{"formula": "Fe3Co3Ni", "sg": "R3m", "case": "(11-20) surface, 3.7 Å film", "xc": "PBEsol", "workfunction [eV]": 4.30}
{"formula": "Sr2Pt4Al3Si", "sg": "C222, No. 21", "case": "Si_Al (q = 0) defect (4-fold site), 30-atom simulation cell, with respect to the elemental phases", "xc": "PET-MAD-S 1.6 (machine-learned potential)", "defect formation energy [eV]": 0.29}
{"formula": "Ca2In4O7N", "sg": "P1, No. 1", "case": "long dopant–dopant distance", "xc": "LDA", "total magnetization of the cell [μB]": 2, "maximum site-projected spin moment [μB]": 0.437}
{"formula": "Mg3Cd3Zn2S8", "sg": "P-4, No. 81", "case": "V_Zn (q = 0) defect (site 2 of 2), 32-atom simulation cell, with respect to the elemental phases", "xc": "HSE06", "remark": "doubtful: it includes the strain energy of another functional's geometry", "defect formation energy [eV]": 5.04}
{"formula": "TiTa5", "sg": "P21/m", "xc": "HISS", "density of states within about 0.4 eV of the Fermi energy [states/eV per atom]": 1.062}
{"formula": "Sc3Hf2ZrN6", "sg": "C2/m", "case": "(010) surface, 14.3 Å film", "xc": "HSEsol", "remark": "doubtful: it includes the strain energy of another functional's geometry", "surface energy per unit area [J m-2]": 3.33}
{"formula": "Cu2HgSiS2Se2", "sg": "Fmm2, No. 42", "xc": "PBEsol", "hole effective mass mh* harmonically averaged over directions [m₀]": 0.409, "arithmetic mean of the Voigt and Reuss shear moduli [GPa]": 26.92, "E_VRH [GPa]": 72.17, "νH": 0.341, "polycrystalline longitudinal elastic wave velocity vl [km/s]": 4.348}
{"formula": "Mn2FeCoN4", "sg": "I-4", "case": "Cu substituting for Co, 1 in 4", "xc": "r2SCAN", "lattice parameter along the a axis [Å]": 4.224, "c [Å]": 8.482, "⟨d⟩ from the doped site to its 4 NNs [Å]": 1.973, "per-atom volume change ΔV/V0 [%]": 0.910}
{"formula": "CeRuAsO", "sg": "P4/nmm, No. 129", "xc": "HISS", "calculated electronic band gap [eV]": 0.00}
{"formula": "CrRh4Ga3", "sg": "R-3m", "xc": "PBEsol+DMFT", "max. long-lived d moment (PM state) [μB]": 3.691, "largest instantaneous d-shell magnetic moment [μB]": 3.882}
{"formula": "BaPtGa2", "sg": "R-3m, No. 166", "xc": "PBEsol", "K0 [GPa]": 67}
{"formula": "Pt9Zn2Sn", "sg": "P4/mmm, No. 123", "case": "Pd_Pt defect (site 2 of 4), sublattice concentration 1/18", "xc": "MS-PBEl", "density of states within about 0.4 eV of the Fermi energy [states/eV per atom]": 0.685}
{"formula": "YSc2H3I6", "sg": "Cm, No. 8", "xc": "rVV10", "formation energy per atom [eV per atom]": -1.32}
{"formula": "Ti4TaNb3Ru8", "sg": "R-3m, No. 166", "xc": "r2SCAN", "lattice parameter along the a axis [Å]": 4.402, "c [Å]": 43.20}
{"formula": "wurtz-kesterite Ag2ZnSiS4", "case": "I_S defect (site 4 of 4), sublattice concentration 1/16", "xc": "r2SCAN", "total magnetization of the cell [μB]": 1, "maximum site-projected spin moment [μB]": 0.266}
{"formula": "Ti3Cu2Ga", "sg": "P4/mmm, No. 123", "case": "Hg_Ga defect, sublattice concentration 1/4", "xc": "PBEsol", "substitution energy E_sub [eV]": 1.18}
{"formula": "InAl6Sb7", "sg": "R3m, No. 160", "case": "Si_Sb defect (site 2 of 7), 14.3% Si-doped", "xc": "PBEsol", "calculated max. energy gap near EF [eV]": 0.677, "calculated E_LUMO − E_HOMO [eV]": 0.000}
{"formula": "Sc2Au3In", "sg": "P-3m1, No. 164", "case": "In_Sc (q = 0) defect (next to 8 Au, 3 In and 3 Sc), 36-atom simulation cell, with respect to the elemental phases", "xc": "r2SCAN", "defect formation energy [eV]": 1.72}
{"formula": "Nb2WMo", "sg": "F-43m, No. 216", "case": "(110) surface, slab thickness = 6.8 Å", "xc": "r2SCAN", "mean nearest-neighbour (NN) spacing [Å]": 2.731, "film thickness t from the outermost nuclear positions [Å]": 4.642, "shortest interatomic contact [Å]": 2.693}
{"formula": "HfRh6Si4", "sg": "P-6m2, No. 187", "case": "Ru_Rh defect (5-fold site), sublattice concentration 1/18", "xc": "r2SCAN", "density of states within about 0.4 eV of the Fermi energy [states/eV per atom]": 0.385}
{"formula": "Y3Ag3Si2Ge", "sg": "P-62m", "xc": "MS-PBEl", "density of states within about 0.2 eV of the Fermi energy [states/eV per atom]": 0.154}
{"formula": "Sc2AsSb", "sg": "C2/m, No. 12", "xc": "HSE06", "density of states within about 0.4 eV of the Fermi energy [states/eV per atom]": 0.127}
{"formula": "TiTaZnC", "sg": "R3m", "xc": "r2SCAN", "average volume per atom [Å^3/atom]": 14.0}
{"formula": "La2CoNiO5", "sg": "P-1", "xc": "HSE06", "calculated electronic band gap [eV]": 2.76}